Mg5Cu3 (space group Cmmm) was studied in PET-OMat-S (machine-learned potential), where its bulk modulus B_0 equals 56 GPa. Within PBEsol, InAl2N3 (space group P-3m1) (+1% uniaxial strain along [1-100]) is found to have a wavenumber of the lowest-lying optical phonon at the Brillouin zone centre (negative if imaginary) of 152.7 cm^-1, a κ_l,avg (300 K) of 13.59 W/(m·K), a lattice thermal conductivity κ_⊥ (normal to c) at room temperature of 14.53 W/(m·K), a c-axis lattice thermal conductivity at room temperature of 11.70 W/(m·K) and a κ_l,avg (300 K, no isotope scattering) of 13.60 W/(m·K). P2ScTi (space group R-3m, #166) (at a pressure of 10 GPa) was studied in HSE06, where its average volume per atom equals 15.6 Å³/atom. Ba2BrLuO3 (space group P4/nmm, #129) was studied in MACE-MPA-0+D3(BJ) (machine-learned potential), where its bulk modulus B_0 equals 63 GPa. Within PBEsol, MgHgS2 (space group Pmc21) is found to have a wavenumber of the lowest-lying optical phonon at the Brillouin zone centre (negative if imaginary) of 24.70 cm^-1. Within PET-OMAD-S (machine-learned potential), WAlSe4 (space group Cmmm) (remark: without LO-TO splitting) is found to have a highest Γ-point phonon frequency of 363 cm^-1. Al3AsP2 (space group P3m1, #156) was studied in PET-OMAD-S (machine-learned potential), where its formation energy per atom equals -0.52 eV/atom. Within MACE-MPA-0 (machine-learned potential), Cu4Pd (space group I4/m, #87) (uniaxially strained by +2.25% along [001], zero transverse strain) (remark: without LO-TO splitting) is found to have a highest Γ-point phonon frequency of 196 cm^-1. HfZrAl2 (space group Amm2) was studied in r²SCAN, where its computed band gap E_g equals 0.00 eV. Ta7Al (space group Cmmm) was studied in PBEsol, where its bulk modulus B_0 equals 193 GPa. Within HSE06+D3(BJ), Mo2SSe2Te (space group R3m, #160) is found to have a computed lowest direct band-gap energy E_dir of 1.029 eV. Se2Te4W3 (space group P3m1, #156) was studied in optB88-vdW (remark: without LO-TO splitting), where its highest Γ-point phonon frequency equals 273 cm^-1.